When (cyclopentadienyl)tris(dimethylamido)hafnium adsorbed on a full inhibitor layer of 1-hexyne (bound by BuCCH → C6H9* + ½ H2; 5.4 per nm²) on bare W(110) (1.48 nm² cell, gas at 10 Pa) is calculated with transition-state theory on optB88-vdW//r²SCAN+rVV10 (remark: not checked against measurements; with estimated vibrations), the log10 of the equilibrium fractional coverage by the intact molecule at 250 °C, ignoring reactions is -8.1.